We ran r2SCAN meta-GGA on monazite-type YPO₄ and found that its energy of formation is -3.26 eV/atom.
We ran r2SCAN meta-GGA on Sr₅Si₃F (space group I4/mcm) and found that its bulk modulus is 39 GPa.